the gas-phase dissociative electron attachment e⁻ + SiCl2(OH)2 → SiCl(OH)2 + Cl⁻ was studied in r²SCAN-D4//ωB97X-D3(BJ) (remark: not checked against measurements), where its thermodynamic threshold energy at 0 K equals 1.22 eV. the gas-phase ion-pair formation e⁻ + BMe2(NHtBu) → BMe(NHtBu)⁺ + CH3⁻ + e⁻ was studied in B2GP-PLYP-D3(BJ)//ωB97X-D3(BJ) (remark: not checked against measurements), where its thermodynamic threshold energy at 0 K equals 9.76 eV. Within B2GP-PLYP-D3(BJ)//ωB97X-D3(BJ), the gas-phase dissociative electron attachment e⁻ + SiPh(OMe)2 → SiPh(OMe)⁻ + OCH3 (remark: not checked against measurements) is found to have a thermodynamic threshold energy at 0 K of 2.81 eV. Within ωB97M-V//ωB97X-D3(BJ), the gas-phase dissociative ionization e⁻ + MoO2Cl(NEt2) → MoO2(NEt2)⁺ + Cl + 2 e⁻ (remark: not checked against measurements) is found to have a thermodynamic threshold energy at 0 K of 12.20 eV. the gas-phase electron-impact dissociative ionization e + SOBr → SO⁺ + Br + 2e was studied in ωB97M-V//ωB97X-D3(BJ) (remark: not checked against measurements), where its thermodynamic threshold energy at 0 K equals 12.03 eV. Within PBE0-D3(BJ)//ωB97X-D3(BJ), the gas-phase dissociative electron attachment e⁻ + PO → P + O⁻ (remark: not checked against measurements) is found to have a thermodynamic threshold energy at 0 K of 4.58 eV. Within r²SCAN-D4//ωB97X-D3(BJ), the gas-phase ion-pair formation e⁻ + ZrMeF3 → ZrF3⁺ + CH3⁻ + e⁻ (remark: not checked against measurements) is found to have a thermodynamic threshold energy at 0 K of 10.95 eV. the gas-phase dissociative ionization e⁻ + AlCl(OMe) → Al(OMe) + Cl⁺ + 2 e⁻ was studied in r²SCAN-D4//ωB97X-D3(BJ) (remark: not checked against measurements), where its thermodynamic threshold energy at 0 K equals 16.29 eV.